DFT results

| compound | space group | system | method | result |
|---|---|---|---|---|
| SrAg2PbS4 | I-42m, no. 121 | - | WC | volume 23.1 Å³ per atom |
| Li5Cu | P4/mmm | - | hybrid DFT (HSE06) | density of states within about 0.2 eV of the Fermi level 0.373 states/eV per atom |
| LiTeO3F | C2/m | - | r²SCAN+D3(BJ) | electron effective mass 0.66 electron masses |
| CoAuCu | P3m1, no. 156 | (11-20) biaxial strain, ε∥ = +3%, ε⊥ = 0 | DFT (r2SCAN) | density of states within about 0.2 eV of the Fermi level 0.692 states/eV per atom; mean Fermi velocity 4.230 10⁵ m/s; spin polarisation near the Fermi level -60.49 %; largest spin moment on one atom 2.101 μB; energy relative to the unstrained cell 24.25 meV/atom; mean in-plane stress, positive in tension 8.691 GPa |